First-principles data

Task: estimate the HSE06@PBE result for a free-standing 2D crystal of MoWS4 (biaxial in-plane strain ε = +1.5%).
Answer: E_vac − E_CBM 3.98 eV

Task: estimate the r²SCAN result for a free-standing 2D crystal of MoS2 (biaxial in-plane strain ε = +1.2%).
Answer: E_vac − E_CBM 4.59 eV

Q: What does r²SCAN give for a free-standing 2D crystal of Sn3ZrS8?
A: The E_vac − E_CBM is 5.84 eV.

Task: estimate the PBEsol result for a free-standing 2D crystal of CdI2 (biaxial in-plane strain ε = +0.8%).
Answer: E_vac − E_CBM 3.88 eV